At the revTPSS level, In3Al3PAs5 in P3m1 shows a harmonic mean of the directional hole effective masses of 0.195 m_e.

At the DFT (PBEsol) level, Pt2Ge in I4/mmm (at the lattice parameters of Pt2Si) shows an electron-phonon resistivity at 300 K of 5.0 μΩ cm.